Simulation summary

We ran HSE06 on monoclinic Sr₂SnS₃ in C2/c, no. 15 (remark: doubtful) and found that its hole conductivity effective mass (directional harmonic mean) is 0.524 m₀.
We ran vdW-DF3-opt2 on tetragonal MgMoO₄ in I4₁/a, no. 88 (remark: doubtful) and found that its hole conductivity effective mass (directional harmonic mean) is 1.806 m₀.
When rhombohedral MgSnSe₃ in R3̄, no. 148 is calculated with MS-PBEl, the hole conductivity effective mass (directional harmonic mean) is 0.649 m₀.
When orthorhombic CuNCO in Cmcm, no. 63 is calculated with r²SCAN+D4, the hole conductivity effective mass (directional harmonic mean) is 1.129 m₀.
We ran PBEsol+D3 on tetragonal BaSe₂S in P4̄2₁m, no. 113 and found that its hole conductivity effective mass (directional harmonic mean) is 0.633 m₀, its G_VRH is 22.66 GPa, its aggregate Young's modulus Y (VRH) is 56.80 GPa, its elastic modulus C11 is 55.96 GPa and its elastic modulus C12 is 36.10 GPa.
When rhombohedral Cs₂AuI in R3m, no. 160 is calculated with PBEsol, the hole conductivity effective mass (directional harmonic mean) is 0.775 m₀, the G_VRH is 4.10 GPa, the aggregate Young's modulus Y (VRH) is 10.79 GPa, the elastic modulus C11 is 13.09 GPa and the elastic modulus C12 is 7.76 GPa.
We ran HSE12s on monoclinic CuGaTeS in Cc, no. 9 and found that its hole conductivity effective mass (directional harmonic mean) is 0.337 m₀, its G_VRH is 31.24 GPa, its aggregate Young's modulus Y (VRH) is 80.17 GPa, its largest normal-mode wavenumber at the simulation cell's Brillouin-zone center is 334.7 cm⁻¹, its ΔH_mix relative to CuGaS₂ (I4̄2d) and CuGaTe₂ (I4̄2d) is 40.48 meV/atom and its ν_H is 0.283.
When rhombohedral KGeP in R3m, no. 160 is calculated with SG4, the hole conductivity effective mass (directional harmonic mean) is 0.331 m₀, the G_VRH is 26.97 GPa, the aggregate Young's modulus Y (VRH) is 66.09 GPa, the elastic modulus C11 is 90.39 GPa and the elastic modulus C12 is 23.10 GPa.